Calculated properties

| compound | space group | theory | result |
|---|---|---|---|
| LaY5P6 (lanthanum yttrium phosphide) | C2/m | DFT (r2SCAN) | minimum Y–P interatomic distance 2.82 Å; minimum La–P interatomic distance 2.94 Å |
| CsAgGa2I8 | P-3 | r²SCAN+rVV10 | minimum Ga–I interatomic distance 2.55 Å; minimum Ag–I interatomic distance 3.02 Å; minimum Cs–I interatomic distance 4.17 Å |